We ran DFT-HSE06 on V2TiO5 in Cmcm and found that its volume is 11.3 Å³/atom.